First-principles data

hafnium dioxide (Pca2_1), yttrium replacing hafnium paired with an oxygen vacancy, charge +2, spin 1/2, on the O site with 3 Hf at a mean 2.10 Å, about C1 symmetry, nucleus: O with 2 Hf at 2.11 to 2.13 Å, 1 O at 2.30 Å and 1 Y at 2.34 Å, with the most spin / HSE06 (remark: the electron may be partly the host's own) / a_iso(¹⁷O) -56.5 MHz / anisotropic part b of the ¹⁷O hyperfine interaction (A∥ = a_iso + 2b) -91.6 MHz / ¹⁷O quadrupole coupling constant -9.64 MHz / asymmetry parameter of the electric-field-gradient (EFG) tensor 0.15 / Voronoi spin population of the atom 0.582 electrons / site-projected net spin of s character (PAW sphere) 0.011 electrons